First-principles data

compound & system & theory & remark & electrostatic potential step (vacuum above minus below) [mV] & interlayer shear mode of rigid layers [cm-1] & interlayer breathing mode of rigid layers [cm-1] \\
\hline
AbC/AbC-stacked SnSSe over ZrSe$_{2}$ (S, Sn and Se planes from the bottom up) & stacking listed bottom to top, anions in uppercase, layers strained to a common in-plane lattice constant & optB86b-vdW & not checked against measurements & 205.5 & 19.3 & 31.9 \\